Computed values

AlGaP₂ in P-4m2, -1.6% (100) biaxial strain; DFT-LDA; electron effective mass m* 0.31 m0
Nb₂O₇Pb₂ pyrochlore; DFT (PBE); electron effective mass m* 0.92 m0
rutile ZnF2 in P42/mnm, +1.6% uniaxial strain along [100], other dimensions held; optB88-vdW; electron effective mass m* 0.44 m0
ScCu2InO4 in C2/m; DFT (PBEsol); electron effective mass m* 0.50 m0